Computed values

crystal	system	theory	remark	result
SiOCH, modeled as methylated amorphous SiO2 with 2.8 Si-CH3 and 1.4 OH per nm²	reaction OH* + OctPO3H2 → C8H18O3P* + H2O (OctPO3H2 = octylphosphonic acid), 2.90 nm² cell	rev-vdW-DF2//r2SCAN+rVV10	not checked against measurements; one patch of a glass that a learned potential made; the slab may have a lower form	E(adsorbed products) − E(separated reactants) -0.87 eV; energy of the separated products relative to the separated reactants -0.42 eV; gaseous product desorption energy 0.45 eV
bare Ru(0001)	reaction Ru(EtCp)2 → C14H17Ru* + H* (by C-H scission; Ru(EtCp)2 = bis(ethylcyclopentadienyl)ruthenium) at a full inhibitor layer of pivalic acid (bound by tBuCOOH → C5H9O2* + ½ H2; 3.8 per nm²), less one molecule per cell,, 1.57 nm² cell	r2SCAN+rVV10	not checked against measurements; the inhibitors move aside, over an unknown barrier	E(adsorbed products) − E(separated reactants) -0.61 eV
clean (110) surface of molybdenum	reaction Hf(NMe2)4 → Hf(NMe2)3* + NMe2* (Hf(NMe2)4 = tetrakis(dimethylamido)hafnium), 1.12 nm² cell	optB88-vdW//r2SCAN+rVV10	not checked against measurements	E(adsorbed products) − E(separated reactants) -3.39 eV